DFT-PBE predicts that hexagonal LiNa<sub>2</sub>O<sub>4</sub>Sb (No. 187) ((0001) plane strained biaxially by +1%, remaining dimensions unchanged) has an elastic strain energy of 1.461 meV/atom and a direction-averaged in-plane stress σ<sub>ip</sub> (positive for tension) of 1.772 GPa.

PET-OMAD-S (machine-learned potential) gives pyrochlore lanthanum dititanate (No. 227) (ε<sub>biax</sub> = +2% in the (001) plane) an elastic strain energy of 6.410 meV/atom and a direction-averaged in-plane stress σ<sub>ip</sub> (positive for tension) of 3.167 GPa.

DFT-r2SCAN predicts that HgSiN2 (P3m1) (+2.4% biaxial strain in the (11-20) plane) has an elastic strain energy of 13.36 meV/atom and a direction-averaged in-plane stress σ<sub>ip</sub> (positive for tension) of 6.918 GPa.

DFT-PBEsol gives rhombohedral AsPSiZn (No. 160) ((0001) plane strained biaxially by -3%, remaining dimensions unchanged) (remark: doubtful: it includes the strain energy of another functional's geometry) an elastic strain energy of -1.740 meV/atom.

DFT-r2SCAN gives monoclinic ordered Sn<sub>0.25</sub>Ge<sub>0.75</sub>S (No. 12) ((001) plane strained biaxially by -3%, remaining dimensions unchanged) an elastic strain energy of 19.99 meV/atom and a direction-averaged in-plane stress σ<sub>ip</sub> (positive for tension) of -5.221 GPa.

PET-OMat-S (machine-learned potential) gives corundum-type chromia (sheared by +3.6% between the [11-20] and [1-100] axes) an elastic strain energy of 4.230 meV/atom and a shear stress of 3.704 GPa.

PET-OMat-S (machine-learned potential) gives rhombohedral ordered Hf<sub>0.75</sub>Zr<sub>0.25</sub>C (No. 166) (uniaxial strain ∥ [0001]: -2.25%) an elastic strain energy of 7.440 meV/atom and a uniaxial tensile stress (negative in compression) of -8.461 GPa.

DFT-r2SCAN predicts that monoclinic ordered In<sub>0.75</sub>Ga<sub>0.25</sub>N (No. 6) (sheared by +3.6% between the [010] and [100] axes) has an elastic strain energy of 3.367 meV/atom and a shear stress of 2.061 GPa.

vdW-DF-cx predicts that elpasolite Cs2LiLaCl6 (Fm-3m) (+1.5% shear strain between [001] and [110]) has an elastic strain energy of 0.240 meV/atom and a shear stress of 0.169 GPa.

DFT-PBEsol predicts that rhombohedral CsLaS<sub>2</sub> (No. 166) (ε<sub>biax</sub> = +2% in the (0001) plane) has an elastic strain energy of 6.037 meV/atom and a direction-averaged in-plane stress σ<sub>ip</sub> (positive for tension) of 1.518 GPa.

PET-MAD-S 1.6 (machine-learned potential) predicts that PtCu3Al6 (Pm) (-1% uniaxial strain along [001]) has an elastic strain energy of 0.953 meV/atom and a uniaxial tensile stress (negative in compression) of -2.023 GPa.

PET-OMat-S (machine-learned potential) gives orthorhombic MoNbO<sub>8</sub>V<sub>2</sub> (No. 65) (ε<sub>biax</sub> = +1% in the (100) plane) (remark: doubtful: it relaxed to a cell whose proportions differ from the given one's by over 8%) an elastic strain energy of -5.847 meV/atom and a direction-averaged in-plane stress σ<sub>ip</sub> (positive for tension) of 4.519 GPa.

DFT-PBEsol gives orthorhombic CsP<sub>2</sub>S<sub>6</sub>Tl (No. 44) (ε<sub>biax</sub> = -2.4% in the (100) plane) an elastic strain energy of 3.581 meV/atom and a direction-averaged in-plane stress σ<sub>ip</sub> (positive for tension) of -0.880 GPa.

rev-vdW-DF2 gives trigonal ordered WSe<sub>0.5</sub>Te<sub>1.5</sub> (No. 156) (uniaxial strain ∥ [1-100]: -4.5%) (remark: doubtful) an elastic strain energy of 23.85 meV/atom.

DFT-PBEsol predicts that ScInGa2Al2N6 (Cm) (-0.5% biaxial strain in the (100) plane) has an elastic strain energy of 0.596 meV/atom and a direction-averaged in-plane stress σ<sub>ip</sub> (positive for tension) of -1.453 GPa.

SevenNet-l3i5 (machine-learned potential) predicts that monoclinic Cd<sub>5</sub>S<sub>5</sub>SeZn (No. 3) (uniaxial strain ∥ [001]: +3%) has an elastic strain energy of 2.374 meV/atom and a uniaxial tensile stress (negative in compression) of 1.034 GPa.

EAM (force field) gives monoclinic Co<sub>8</sub>Fe<sub>3</sub>Pd (No. 10) ((010) plane strained biaxially by +2%, remaining dimensions unchanged) an elastic strain energy of 9.179 meV/atom and a direction-averaged in-plane stress σ<sub>ip</sub> (positive for tension) of 6.061 GPa.

CHGNet 0.3.0 (machine-learned potential) predicts that tetragonal Cu<sub>2</sub>MgS<sub>4</sub>Sn (No. 82) (uniaxial strain ∥ [001]: +1.5%) has an elastic strain energy of 0.185 meV/atom and a uniaxial tensile stress (negative in compression) of 0.191 GPa.

MACE-MPA-0 (machine-learned potential) predicts that orthorhombic NbSi<sub>8</sub>Ti<sub>4</sub>Zr<sub>3</sub> (No. 25) (ε<sub>biax</sub> = +0.8% in the (001) plane) has an elastic strain energy of 1.768 meV/atom and a direction-averaged in-plane stress σ<sub>ip</sub> (positive for tension) of 2.151 GPa.

PET-OMat-S (machine-learned potential) predicts that Sc5AlN6 (C2/m) (-0.5% biaxial strain in the (001) plane) has an elastic strain energy of 0.742 meV/atom and a direction-averaged in-plane stress σ<sub>ip</sub> (positive for tension) of -2.132 GPa.

PET-OMAD-S (machine-learned potential) gives hexagonal GeHfRh (No. 189) (ε<sub>biax</sub> = +2.25% in the (0001) plane) an elastic strain energy of 10.11 meV/atom and a direction-averaged in-plane stress σ<sub>ip</sub> (positive for tension) of 3.894 GPa.

PET-OMat-S (machine-learned potential) predicts that AgCrSe2 (R3m) (+3% biaxial strain in the (11-20) plane) has an elastic strain energy of 12.69 meV/atom and a direction-averaged in-plane stress σ<sub>ip</sub> (positive for tension) of 2.991 GPa.

DFT-PBE gives rhombohedral AlAsGaSb (No. 160) (ε<sub>biax</sub> = +2% in the (0001) plane) an elastic strain energy of 7.176 meV/atom and a direction-averaged in-plane stress σ<sub>ip</sub> (positive for tension) of 2.121 GPa.

MACE-MPA-0 (machine-learned potential) predicts that orthorhombic CaCeCuO<sub>4</sub> (No. 39) (ε<sub>biax</sub> = -1% in the (001) plane) has an elastic strain energy of 1.335 meV/atom and a direction-averaged in-plane stress σ<sub>ip</sub> (positive for tension) of -1.660 GPa.